Cu32MgHg15O64 (I-4) by r2SCAN+U → average volume per atom 11.0 Å³/atom
kusachiite (bismuth cuprate) by DFT-r2SCAN → density 8.58 g/cc, formation energy ΔEcp relative to the most competing phases -25 meV/atom, crystal binding energy relative to isolated atoms 3.99 eV per atom; vs experiment: density = 8.5 g/cm³ (kusachiite)
Na4CuTeO6 (P2/c), neutral O vacancy by DFT-r2SCAN → vacancy-induced Δμ_tot 0.00 μB
(0001)-oriented Ga4Pd6Ba surface (No. 187) by DFT-r2SCAN → surface energy σ 1.11 J m-2
(11-20)-oriented Bi2FeZr6 surface (No. 189) by DFT-r2SCAN → surface energy σ 1.30 J m-2
VAgI3 (No. 12) by r2SCAN+U+rVV10 → formation energy from the elements -0.54 eV per atom
GaRbSe2 (No. 15) by r2SCAN+rVV10 → incompressibility 18 GPa
ZnMg4Se5 (No. 160) by the study of doping limits (r2SCAN, against HSE06's band edges) → n-type doping limit below the conduction band minimum -0.217 eV